First-principles data

Q: What does hybrid DFT (HSE06) give for ScTaP₂ in I4₁/amd (remark: doubtful: it includes the strain energy of another functional's geometry)?
A: The formation energy is -1.13 eV/atom.

Q: What does DFT (r2SCAN) give for MgScIrSn in F-43m (remark: doubtful)?
A: The electron effective mass is 0.30 m_e.

Q: What does HSEsol give for TaV2W3C3 in P3m1?
A: The calculated band gap is 0.00 eV.

Task: estimate the PBE0 result for CsNa₂As in Fm-3m.
Answer: calculated smallest direct gap 1.802 eV

Task: estimate the DFT-PBEsol result for BeZnTe₂ in I-42d.
Answer: formation energy -0.37 eV/atom

Q: What does PET-OMat-S (machine-learned potential) give for MnAl₅ in P-62m?
A: The formation energy is -0.14 eV/atom.

Q: What does DFT (r2SCAN) give for Ru₅Ni in P-6m2?
A: The density of states within about 0.2 eV of the Fermi level is 0.927 states/eV per atom, the Drude plasma energy (mean over directions) is 7.180 eV, the Drude plasma energy (in the basal plane) is 7.642 eV, the Drude plasma energy (along c) is 6.153 eV, the resistivity times mean free path, ρλ (mean over directions) is 5.500 10⁻¹⁶ Ω m² and the resistivity times mean free path, ρλ (in the basal plane) is 4.978 10⁻¹⁶ Ω m².

Task: estimate the DFT (r2SCAN) result for Sc₅Y₃N₈ in P4mm.
Answer: electron effective mass 0.24 m_e